DFT results

We ran r2SCAN on elpasolite Rb2KScF6 (space group Fm-3m) and found that its ΔE_f is -3.56 eV atom⁻¹.
When MgTe6O13 (space group R-3) is calculated with r2SCAN, the shear modulus μ is 35 GPa and the Young's modulus E is 84 GPa.
When a (130)-oriented surface of Zr4ZnO2 (space group Cmcm) is calculated with r2SCAN, the surface energy is 1.52 J m⁻².
When rock-salt ThC (space group Fm-3m) is calculated with r²SCAN, for its lowest face, the surface energy is 0.88 J m⁻² and the Φ is 2.86 eV.
We ran PBEsol on a (011)-oriented surface of MgCoGa (space group Imma) and found that its surface energy is 1.28 J m⁻².
When TiTaC2 (space group P4/mmm) is calculated with r2SCAN, the net magnetic moment μ is 0.00 μB per atom.
When Al2SiO4F2 (space group Pnma) is calculated with r2SCAN, the net magnetic moment μ is 0.00 μB per atom.
We ran r2SCAN on Ti4MnRu3 (space group P4/mmm) (no spin) and found that its volumetric mass density is 8.11 g cm⁻³, its crystal binding energy relative to isolated atoms is 5.77 eV atom⁻¹ and its DOS at the Fermi level is 0.40 per eV per atom.
We ran r²SCAN+rVV10 on In4AsP3 (space group Amm2) and found that its cell volume per atom is 26.1 Å³ per atom.
When CaAuAs (space group P63/mmc) is calculated with r²SCAN+rVV10, the cell volume per atom is 22.0 Å³ per atom.
We ran r2SCAN on a (0001)-oriented surface of ZrNiGa (space group P-62m) (spin-unpolarized) and found that its surface energy is 2.14 J m⁻².
We ran HSE06 on LuMg2Cr3S8 (space group R-3m) and found that its computed E_g (direct) is 2.77 eV.